First-principles data

r2SCAN ΔSCF on r2SCAN+rVV10 geometries run on amorphous SiO2 with 4.1 OH per nm², C atom (in C8H18MoN2; bonded to N and 3 C; C-N 1.44 Å, C-C 1.53 Å) of the adsorbed product of the step O-H* + O-Mo(NtBu)2(NMe2)* → (O)2Mo(NtBu)2* + HNMe2 (earlier: Mo(NtBu)2(NMe2)2 binds at O-H and loses NMe2 as HNMe2), coverage 0.69 per nm² (remark: its lab check passed, but had no case like this; one small patch, and a learned potential made the glass; the surface is metastable, as it has a lower form; the product may have lower forms) finished: C 1s BE (vs. E_vac of the adsorbate-free surface, one-point calibration to experiment) = 291.72 eV
r2SCAN ΔSCF on r2SCAN+rVV10 geometries run on bare Ir(111), C atom (in C2H5Zn; bonded to 2 H, C and Zn) of reacted ZnEt2 (split into C2H5Zn (on Ir) and C2H5 (on Ir)), coverage 0.98 per nm² (remark: its lab check passed, but had no case like this; other products may be lower) finished: binding energy of the C 1s photoemission line (zero at the Fermi level, calibrated using one measured line) = 282.72 eV
r2SCAN ΔSCF on r2SCAN+rVV10 geometries run on adsorbate-free Ru(0001), C atom (bonded to H and 2 C, and to Ru of the surface; one of 2 alike) of intact adsorbed pyridine, surface coverage 0.99 nm⁻² (remark: its lab check passed, but had no case like this) finished: binding energy of the C 1s photoemission line (zero at the Fermi level, calibrated using one measured line) = 284.24 eV
r2SCAN ΔSCF on r2SCAN+rVV10 geometries run on Mo(110), with half a layer of O in threefold hollows (2×1), C atom (bonded to 4 C) of intact adsorbed tBuCOOH, coverage 0.89 per nm² (remark: its lab check passed, but had no case like this; the hole is probably overscreened in this small cell) finished: binding energy of the C 1s photoemission line (zero at the Fermi level, calibrated using one measured line) = 285.87 eV
r2SCAN ΔSCF on r2SCAN+rVV10 geometries run on bare α-Al2O3(0001), C atom (in CH3; bonded to 3 H, and to Al of the surface) of reacted SiMe3F (split into C2H6FSi (on Al and O) and CH3 (on Al)), coverage 0.73 per nm² (remark: its lab check passed, but had no case like this; other products may be lower) finished: C 1s BE (vs. E_vac of the adsorbate-free surface, one-point calibration to experiment) = 288.21 eV
PBEsol ΔSCF on r2SCAN+rVV10 geometries run on a-HfO2 (6.7 OH/nm²), C atom (bonded to 3 H and Al; C-Al 1.99 Å) of intact adsorbed AlMe3, surface coverage 0.84 nm⁻² (remark: its lab check passed, but had no case like this; one small patch, and a learned potential made the glass; a bond of the surface opens) finished: C 1s BE (vs. E_vac of the adsorbate-free surface, one-point calibration to experiment) = 288.04 eV
PBEsol ΔSCF on r2SCAN+rVV10 geometries run on TiN(111), with a full layer of O in the places of the next N, and H on one O in three, C atom (in C4H8O; bonded to 3 H and C) of reacted butanal (turned into C4H9O2 (with OH from the slab, on Ti)), coverage 1.08 per nm² (remark: its lab check passed, but had no case like this; an idealized termination; other products may be lower; the hole is probably overscreened in this small cell) finished: binding energy of the C 1s photoemission line (zero at the Fermi level, calibrated using one measured line) = 285.48 eV
PBEsol ΔSCF on r2SCAN+rVV10 geometries run on bare (100)-oriented silicon surface with asymmetric dimers in a primitive (2×2) pattern, C atom (in CHO2; bonded to H and 2 O) of reacted HCOOH (split into CHO2 (on Si) and H (on Si)), surface coverage 0.85 nm⁻² (remark: other products may be lower; less sure, as electrons probably drifted into a level that the hole pulls down) finished: C 1s BE (vs. E_vac of the adsorbate-free surface, one-point calibration to experiment) = 292.74 eV